surface reaction Mo((CH₃)₃CN)2(N(CH₃)₂)2* -> Mo((CH₃)₃CN)(N(CH₃)₂)2* + (CH₃)₃CN* on CO/Mo(110) at 4.6 CO per nm², surface cell area 1.75 nm² | r²SCAN+rVV10//rev-vdW-DF2 (remark: the same calculation in rev-vdW-DF2 missed its lab check on clean surfaces' barriers) | intrinsic activation energy of the surface step, from the adsorbed reactant: 0.64 eV | transition-state destabilisation relative to the clean surface, both energies referenced to the gas (positive = less stable): 0.35 eV
the reaction Ru(dmbd)(CO)3* → Ru(CO)3* + dmbd* on Al/Ru-terminated RuAl(110), dmbd: 2,3-dimethylbutadiene | RPBE//rev-vdW-DF2 (remark: only an estimate, as no saddle converged) | intrinsic activation energy of the surface step, from the adsorbed reactant: 1.17 eV | E_a,app (from the gas-phase reactant): 0.76 eV
the reaction (CH3)2NNH2* → N(CH3)2* + NH2* on Ir(111) precovered with 2.5 Me-amd per nm², 1.61 nm² cell, Me-amd: N,N'-dimethylacetamidinate | r²SCAN+rVV10//rev-vdW-DF2 (remark: the same calculation in rev-vdW-DF2 missed its lab check on clean surfaces' barriers) | intrinsic activation energy of the surface step, from the adsorbed reactant: 0.21 eV
the reaction N2H4* → NH2NH* + H* on Ru(10-15) precovered with 2.4 Me-amd per nm², 1.69 nm² cell, Me-amd: N,N'-dimethylacetamidinate | optB88-vdW//rev-vdW-DF2 (remark: the same calculation in rev-vdW-DF2 missed its lab check on clean surfaces' barriers; the barrier may be too high, as the path starts above the reactants' lowest state) | intrinsic activation energy of the surface step, from the adsorbed reactant: 0.89 eV | reverse E_a relative to isolated adsorbed products: 1.00 eV